PET-MAD-S 1.6 (machine-learned potential) predicts that ScGa3Al2N6 [P3m1] has a shear modulus (VRH average) of 84.55 GPa, an isotropic Young's modulus in the Voigt–Reuss–Hill (VRH) scheme of 220.1 GPa, an elastic stiffness c11 of 332.2 GPa, an elastic stiffness c12 of 121.8 GPa, an elastic stiffness c13 of 103.2 GPa and an elastic stiffness c33 of 342.7 GPa.